* CH<sub>3</sub>N<sub>3</sub>O<sub>2</sub>Se [P-1, no. 2]: LDA (remark: doubtful) electron band mass 3.81 mₑ
* intermetallic Ni<sub>2</sub>InSn<sub>3</sub> [P4<sub>2</sub>/mcm, no. 132]: PBEsol near-Fermi-level density of states (DOS, window half-width ≈ 0.4 eV) 0.365 states/eV per atom, ω<sub>max</sub>(Γ) of the simulation cell 196.2 cm^-1, energy relative to the Pn-3m ordering 5.027 meV atom⁻¹
* Bi1 S2 Sb3 Se2 Te2 [Pm, no. 6], -2.4% uniaxial strain along [100]: TASK calculated smallest direct gap 0.832 eV
* LaCeCu<sub>2</sub>Ge<sub>2</sub> (lanthanum cerium copper germanide) [P-6m2, no. 187]: LDA near-Fermi-level density of states (DOS, window half-width ≈ 0.4 eV) 1.746 states/eV per atom, near-E<sub>F</sub> spin polarization 34.62 %, maximum local spin moment 0.480 Bohr magnetons